Calculated properties

MgZnSe2 (Cm) by r2SCAN and r2SCAN+rVV10 → frequency of the highest polar LO mode 340 cm-1
ZnScGaO4 (R3m) by r2SCAN → frequency of the highest polar LO mode 696 cm-1